DFT results

Q: What does r2SCAN+rVV10//rev-vdW-DF2 give for BH$_{3}$ on N(CH$_{3}$)$_{2}$-precovered Mo(110) (4.5 N(CH$_{3}$)$_{2}$/nm²) (1.12 nm² cell) (remark: the same calculation in rev-vdW-DF2 missed its lab check on clean surfaces; the layer rearranges into a higher form than its reference, and a lower one may exist)?
A: The E$_{ad}$ (negative = bound) is -2.53 eV and the ΔE$_{ads}$ relative to the clean surface (positive = weaker adsorption) is 0.65 eV.

Q: What does TASK on r2SCAN geometries give for Si (Fd-3m) doped with 0.781 at.% substitutional Mn (3.9×10²⁰ cm⁻³) (periodic array of neutral dopants, at the undoped r2SCAN lattice, no spin-orbit coupling) (remark: not checked against measurements; its carriers are neither clearly free nor bound; the valence band edge is ill-defined)?
A: The calculated mean energy of the second-lowest majority-spin impurity band in the gap above the valence band edge is 0.42 eV, the calculated second-lowest majority-spin gap impurity band minimum relative to the VBM is 0.23 eV, the calculated top of the second-lowest majority-spin impurity band in the gap above the valence band edge is 0.61 eV, the occupation of the second majority-spin in-gap impurity band counted up from the lowest is 4 %, the Mn character of the second-lowest majority-spin impurity band in the band gap is 24 % and the fraction of the second-lowest majority-spin in-gap impurity band localized on the neighbors of Mn is 26 %.

Q: What does r2SCAN give for an O atom (bonded to 2 In and 1 Ga; to 3 In and 1 Ga without the defect; 3.07 Å from the defect) at interstitial H (charge -1; as a hydroxyl; nearest metals Ga at 2.4 Å, In at 2.5 Å, In at 2.7 Å, In at 2.9 Å and In at 3.0 Å) in amorphous In-Ga oxide (In:Ga = 2:1) (remark: such values missed their lab check; a learned potential made the glass; the structure isn't a minimum in HSE06; it may ionize in a larger cell; metals trap two of the electrons, and in HSE06 such forms are almost never as stable as charge +1)?
A: The oxygen-17 quadrupolar coupling C_Q is 3.94 MHz and the quadrupolar asymmetry parameter η$_{Q}$ is 0.28.

Q: What does r2SCAN+rVV10 give for the etch step (*O)2SiF2 + H(g) → (*O)SiF2• + *OH (H• breaking the Si-O back bond, from the O side) on a-SiO$_{2}$ (4.1 F/nm²) (at a site with one Si that starts bonded to F at 1.56, F at 1.58, O at 1.60 and O at 1.61 Å, whose 1.61 Å bond breaks, 1.45 nm² cell) (remark: one edge is a state of the slab's back; one patch of a glass that a learned potential made; one site of one small amorphous model; the surface is metastable, as it has a lower form)?
A: The highest occupied level of the slab relative to the vacuum level before reaction is -8.84 eV and the vacuum-aligned LUMO level of the starting slab is -2.35 eV.